Compound & Space group & System & Functional & Remark & Result \\
\hline
CH$_{3}$CHOH adsorbed on ethylbenzene-precovered Mo(110) (1.7 PhEt/nm²) & - & 1.75 nm² cell, PhEt: ethylbenzene & rev-vdW-DF2 & the search may have missed a lower arrangement of the layer & q$_{Bader}$(ads) -0.56 e; Δφ on adsorption -0.15 eV; largest harmonic frequency of the adsorbed species 3529 cm-1 \\
hexagonal GaN & P6$_{3}$mc & P substituting for N at an a-type threading edge dislocation (TED), Burgers vector 1/3⟨11-20⟩, line along [0001], glide plane (1-100), core structure: 8 ring, one defect per 10.4 Å of line & DFT (r2SCAN) & - & nearest-neighbor distance of P in bulk, q = 0 2.20 Å; net charge on the phosphorus atom from Löwdin population analysis, for the bulk defect with total charge 0 -0.21 e; relaxation volume Ω$_{rel}$ in the bulk for charge state 0 14.3 Å3 \\
Ag & Fm-3m & interstitial C, under 1 bar each of CH4 and H2, if no compound forms & r2SCAN+rVV10 on rescaled r2SCAN geometries & the same calculation in r2SCAN missed its lab check on heats of solution & log₁₀ solubility of C (C/host atomic ratio) at 100 °C -60.7; log₁₀ solubility of C (C/host atomic ratio) at 400 °C -31.2; log₁₀ solubility of C (C/host atomic ratio) at 800 °C -17.2 \\
TS of the protolysis Zr(OH)F$_{3}$(g) + H$_{2}$O(g) → Zr(OH)$_{2}$F$_{2}$(g) + HF(g) & - & reaction path with spin multiplicity 1 & ωB97X-D3(BJ) & - & magnitude of ν$_{imag}$ 285 cm-1; q$_{Hirshfeld}$ (first reactant fragment) -0.02 e \\
zircon-type O$_{4}$SiZr & - & (N$_{\mathrm{O}}$–Y$_{\mathrm{Zr}}$) defect complex, charge 0, spin 1, about Cs symmetry, nucleus: N with 1 Si at 1.78 Å, 1 Zr at 2.26 Å and 1 Y at 2.69 Å, part of the defect and with the most spin & hybrid DFT (HSE06) & - & smallest-magnitude principal value of the ¹⁴N hyperfine tensor -22.6 MHz; nitrogen-14 hyperfine interaction tensor eigenvalue with the middle absolute value 38.9 MHz; largest-magnitude principal value of the ¹⁴N hyperfine tensor 41.4 MHz; core-polarization contribution to the ¹⁴N isotropic hyperfine coupling constant -41.4 MHz \\
monoclinic HfO$_{2}$ & P2$_{1}$/c & (F$_{\mathrm{O}}$–Mg$_{\mathrm{Hf}}$) defect complex, charge 0, spin 1/2, on the O site with 3 Hf at a mean 2.08 Å, about C1 symmetry, nucleus: O with 3 Hf at 2.03 to 2.16 Å, 2.88 Å from the atom with the most spin & DD-PBE0 on HSE06 geometries & this charge is never the stable one & isotropic ¹⁷O hyperfine constant A$_{iso}$ -4.60 MHz; electron–nuclear dipolar coupling constant T for ¹⁷O (A∥ = A$_{iso}$ + 2T) -5.57 MHz; e²qQ/h for ¹⁷O -0.99 MHz; N↑ − N↓ in the atom's Voronoi cell 0.030 electrons \\
C49-TiSi$_{2}$(021), Si termination, with O in a subsurface interstitial site & - & axes a < c < b, 1.2 O atoms/nm², most stable site 2.37 to 4.73 Å deep & rev-vdW-DF2 & the real surface would probably be partly covered by its own adatoms & O z-coordinate relative to the top atoms of the clean slab (positive towards vacuum) -3.74 Å; closest oxygen–silicon contact distance 1.70 Å; closest oxygen–titanium contact distance 2.08 Å; net Bader charge of O -1.65 e \\
bare Ge(100), with buckled dimers (p(2×2)) & - & band of the Mo-O stretch of O bonded to Mo (one mode per cell) at the reacting site after the step MoO2Cl2 → MoO2Cl* + Cl*, 1.3 nm² cell & DFT-PBEsol & not checked against measurements; the product may have lower forms; rough, from few k-points & I$_{IR}$ per cell (in-plane, x + y) 370 km/mol \\
hexagonal BN & P6$_{3}$mc & wurtzite phase, under pure shear stress on the (0001) plane in the [2-1-10] direction & DFT (r2SCAN) & - & length of the most stretched B–N bond at 0% shear strain 1.577 Å; length of the most stretched B–N bond at 1.4% shear strain 1.577 Å; length of the most stretched B–N bond at 3.5% shear strain 1.578 Å; length of the most stretched B–N bond at 7% shear strain 1.582 Å; length of the most stretched B–N bond at 10.5% shear strain 1.589 Å; length of the most stretched B–N bond at 14% shear strain 1.598 Å \\
m-HfO$_{2}$ (001) slab in vacuum (P21/c, 6 cation layers) & - & (2×1) slab cell, clean, 2 In-for-Hf substitution and 1 V_O per 53 Å² surface unit cell, dopants in the surface cation plane & LDA on r2SCAN+rVV10 geometries & the same calculation in r2SCAN+rVV10 missed its lab check & In segregation energy from the middle of the slab, negative values favourable -1.160 eV per In \\
vacant N site near the boundary between non-crystalline Al$_{2}$O$_{3}$ and non-crystalline Si$_{3}$N$_{4}$ & - & 0.3 Å into the amorphous Si3N4 from interface 1, total charge +1, reaction: among the atoms of the N vacancy + H2, a step that breaks Si-Si, Al-O, Al-O and H-H and forms Si-H, Si-H, Al-O and Al-H & r2SCAN + transition-state theory with a kT/h prefactor & one path at one site in one model; a more direct path may be much lower; not checked against measurements & log₁₀ of the forward reaction rate (s⁻¹) including zero-point energy at 125 °C 4.0; log₁₀ of the forward reaction rate (s⁻¹) including zero-point energy at 400 °C 7.9; base-10 logarithm of the reverse rate constant (s⁻¹) including zero-point energy at 125 °C -0.9; base-10 logarithm of the reverse rate constant (s⁻¹) including zero-point energy at 400 °C 5.0 \\
NbSi2 & P6222 & C trapped at a vacancy of Nb, C next to 4 Si, including the vacancy's formation, C taken from diamond, removed Nb referred to the pure element & DFT (r2SCAN) & not checked against measurements & solution energy without ZPE correction 5.69 eV \\